DFT results

According to r²SCAN-D4//ωB97X-D3(BJ), the product complex of the gas-phase ligand exchange CoCl2 + Al(N(CH3)2)3 → Co(N(CH3)2)Cl + Al(N(CH3)2)2Cl (spin multiplicity 4) (remark: not checked against measurements) has an enthalpy at 298 K with respect to the infinitely separated reactants of -240.8 kJ mol⁻¹.